{"formula": "W6MoN7", "sg": "P-6m2, #187", "case": "Cl_N (site 2 of 4), 14.3% Cl-doped", "xc": "r2SCAN", "average distance from the dopant site to its 6 nearest neighbors [Å]": 2.693, "lattice volume change on a per-atom basis [%]": 9.291}
{"formula": "CdZn3O4", "sg": "Amm2, #38", "xc": "PBEsol", "a [Å]": 3.301, "lattice constant b [Å]": 7.840, "cell length c [Å]": 8.266}
{"formula": "CuAu-ordered InGaP2", "sg": "P-4m2", "case": "neutral P-on-Ga antisite, 32-atom cell, from the pure elements", "xc": "PBE", "ΔE_f [eV]": 2.5}
{"formula": "SnGeO4", "sg": "P2_1/c, #14", "case": "(001)-oriented surface, 7.7 Å thin film", "xc": "MACE-MPA-0+D3(BJ) (machine-learned potential)", "surface formation energy [J m-2]": 1.6}
{"formula": "gallium", "sg": "R-3m, #166", "case": "(0001)-oriented surface, 12.3 Å thin film", "lab value": "Ga (Cmce): mean surface energy 0.77 J/m² (293 K)", "xc": "rev-vdW-DF2", "remark": "doubtful: it includes the strain energy of another functional's geometry", "surface formation energy [J m-2]": 0.7}
{"formula": "SnSiO4", "sg": "P2_1, #4", "case": "F_O (site 1 of 4), 6.25% F-doped", "xc": "PBEsol", "a [Å]": 5.407, "lattice constant b [Å]": 4.126, "cell length c [Å]": 8.182, "average distance from the dopant site to its 2 nearest neighbors [Å]": 1.915, "lattice volume change on a per-atom basis [%]": 3.540}
{"formula": "lead(II) fluoride", "case": "(001) film, with a thickness of about 8 Å", "xc": "LDA", "calculated direct gap E_g,dir [eV]": 4.461}
{"formula": "GaSb", "sg": "P4/nmm", "xc": "LDA", "V/N [Å³ per atom]": 24}
{"formula": "GaAlP2", "sg": "P1", "xc": "LDA", "a [Å]": 3.836, "lattice constant b [Å]": 8.565, "cell length c [Å]": 10.14}
{"formula": "niobium diboride", "sg": "Cmmm, #65", "xc": "LAK", "mean density of states in a window of roughly ±0.4 eV centred on E_F [states/eV per atom]": 0.315}
{"formula": "PtNiAl2", "sg": "I4/mmm, #139", "case": "(100)-oriented surface, 10.4 Å thin film", "xc": "PBEsol", "mean density of states in a window of roughly ±0.2 eV centred on E_F [states/eV per atom]": 0.410}
{"formula": "ZnCdSnO4", "sg": "Pmc2_1, #26", "xc": "PBEsol", "E_form [eV per atom]": -1.4}